First-principles data

compound; symmetry; functional; result
NaSn2MoF8; P-1; r2SCAN+U; "depth of the opposite-spin VBM below the overall VBM 0.78 eV; opposite-spin conduction band edge above the CBM 0.21 eV"
CoCu; R-3m; r²SCAN; "shortest Co–Co bond length 2.45 Å; shortest Cu–Cu bond length 2.50 Å"
Rb2MgZnCl6; R-3m; r2SCAN+rVV10; volume 25 A^3/atom
MoRhIr2; Ama2; r²SCAN; "electric field gradient Vzz at Mo 2.59 ×10²¹ V/m²; quadrupole asymmetry parameter for molybdenum 0.90; size of the Mo NMR quadrupolar coupling CQ 1.38 MHz; highest NQR transition frequency for Mo 0.370 MHz; electric field gradient Vzz at Rh 0.94 ×10²¹ V/m²; quadrupole asymmetry parameter for rhodium 0.77"
Rb2ThI5Cl; I4mm; r2SCAN+rVV10; "mean Bader charge on rubidium atoms 0.88 e; mean Bader charge on thorium atoms 2.30 e; mean Bader charge on iodine atoms -0.67 e; mean Bader charge on chlorine atoms -0.72 e"
PdCu5Au6; Cmmm; r²SCAN; "electric field gradient Vzz at Pd -1.89 ×10²¹ V/m²; quadrupole asymmetry parameter for palladium 0.39; size of the Pd NMR quadrupolar coupling CQ 30.2 MHz; highest NQR transition frequency for Pd 8.82 MHz"
Ba2Sr2Pt; P4/mmm; r²SCAN; "electric field gradient Vzz at Ba -8.90 ×10²¹ V/m²; quadrupole asymmetry parameter for barium 0.12; size of the Ba NMR quadrupolar coupling CQ 50.8 MHz; highest NQR transition frequency for Ba 25.5 MHz"
C11H14N2O4; P21; r2SCAN+rVV10; "H–N nearest-neighbor distance 1.01 Å; C–H nearest-neighbor distance 1.08 Å; C–O nearest-neighbor distance 1.22 Å; O–N nearest-neighbor distance 1.23 Å; C–N nearest-neighbor distance 1.34 Å; shortest C–C bond length 1.37 Å"
LiAgHgI4; I-4; r2SCAN+rVV10; "hole effective mass in the ab plane 1.1 m0; hole effective mass along [001] 1.2 m0"
AgCd2AlO4; I-42m; r²SCAN; "electron effective mass in the ab plane 0.25 m0; c-axis electron effective mass 0.23 m0"
Na2Mg2AsP; P4mm; HSE06; "computed direct gap Eg^dir 2.06 eV; computed energy gap including spin-orbit interaction 2.01 eV"
SrIrGe; P213; r²SCAN; DOS(EF) 0.71 per eV per atom
antifluorite dipotassium hexachloroplatinate; -; r2SCAN+rVV10; electron effective mass 0.65 m0
RbLi2InCl6; R-3; r2SCAN+rVV10; "electric field gradient Vzz at Cl 9.72 ×10²¹ V/m²; quadrupole asymmetry parameter for chlorine 0.06; size of the Cl NMR quadrupolar coupling CQ 19.2 MHz; highest NQR transition frequency for Cl 9.61 MHz"
Sc2HfIr2; P-3m1; r²SCAN; "density of states at the Fermi level with spin-orbit coupling 0.56 per eV per atom; cohesive energy Ec including the spin-orbit interaction 6.30 eV/atom"
MgRuSn4; I4/mcm; r²SCAN; "ε″ (interband, 3 eV) 26; ε″ (interband, 5 eV) 9.7"
Tl2ReBr6; Fm-3m; r2SCAN+rVV10; "mean Bader charge on thallium atoms 0.75 e; mean Bader charge on rhenium atoms 1.48 e; mean Bader charge on bromine atoms -0.50 e"
Sr2BiSe4; Pbam; r2SCAN+rVV10; "unscreened intraband plasma energy 2.02 eV; unscreened plasma energy (minimum over polarisation directions) 1.51 eV; lowest plasmon energy 15.04 eV; opaque-surface solar absorptance α_sol 73 %; visible transmittance T_vis at a film thickness of 10 nm 77 %; spectral width of the indefinite-permittivity range 0.00 eV"
La2Fe2Ni15; R-3m; r²SCAN; net spin moment 0.7 μB/atom
NiPtO4; Cmmm; HSE06; "largest magnitude of the magnetisation integrated over one Ni-centred atomic sphere 1.44 Bohr magnetons; largest magnitude of the magnetisation integrated over one Pt-centred atomic sphere 0.47 Bohr magnetons; largest magnitude of the magnetisation integrated over one O-centred atomic sphere 0.30 Bohr magnetons"
Ca5Mg4Ga; P4/mmm; r²SCAN; "real permittivity ε′ at 633 nm -8.0; ε″(633 nm) 9.6"
Ca2RuRh3Si4; P-4m2; r²SCAN; "ε″ (interband, 3 eV) 11; ε″ (interband, 5 eV) 5.7"
Sc3Co2Si3; Cmcm; r²SCAN; "shear elastic modulus 86.2 GPa; tensile modulus 211 GPa; Poisson's ratio σ 0.22; density 4.49 g/cc; incompressibility K 126 GPa; elastic anisotropy index Aᵁ 0.09"
NiBiAs; Pmn21; r²SCAN; "mean Bader charge on nickel atoms -0.07 e; mean Bader charge on bismuth atoms 0.37 e; mean Bader charge on arsenic atoms -0.30 e"
Pd4Cu5Ge; P-1; r²SCAN; "elastic constant C44 70.2 GPa; elastic constant C55 57.6 GPa; elastic constant C66 47.3 GPa; elastic constant C14 17.8 GPa; elastic constant C15 21.0 GPa; elastic constant C16 -13.9 GPa"
FeP3; P-1; r²SCAN; "elastic constant C45 5.8 GPa; elastic constant C46 -5.0 GPa; elastic constant C56 -0.8 GPa"
Y3MgAu2; P4/mmm; r²SCAN; "unscreened intraband plasma energy 4.15 eV; unscreened plasma energy (minimum over polarisation directions) 3.93 eV; lowest plasmon energy 11.68 eV; Q_LSP (−ε′/ε″) at 633 nm 0.44; opaque-surface solar absorptance α_sol 41 %; visible transmittance T_vis at a film thickness of 10 nm 40 %"
SrNi6As2; P4/mmm; r²SCAN; "mean Bader charge on strontium atoms 1.44 e; mean Bader charge on nickel atoms 0.00 e; mean Bader charge on arsenic atoms -0.71 e"
BaH2SiP4O14; P-1; HSE06; "computed direct gap Eg^dir 7.86 eV; computed energy gap including spin-orbit interaction 7.86 eV"
BaYAg2; P4/mmm; r²SCAN; "CIE 1976 lightness 67; CIELAB a* -6; color parameter b* -9; C* 11"
ordered Na0.75Li0.25I; Cmmm; r2SCAN shifted to the HSE06 gap with spin–orbit coupling; "refractive index n (λ → ∞) 1.89; ε∞ 3.56; refractive index at 589 nm 1.94; double refraction at long wavelengths 0.001; Δn at 589 nm 0.001; νd 24"
C4H8Cl3GaO; P21/m; r2SCAN+rVV10; enthalpy of formation -0.6 eV/atom